* the aqueous conversion of [Se(OH)3]⁺ (trigonal pyramidal, singlet) to [Se(OH)3(H2O)]⁺ (seesaw, singlet), balanced by liquid water: LC-ωPBE-D3(BJ)/SMD//B3LYP-D4 with no outer waters (remark: not checked against measurements) standard Gibbs free energy change at 25 °C 9.0 kJ mol⁻¹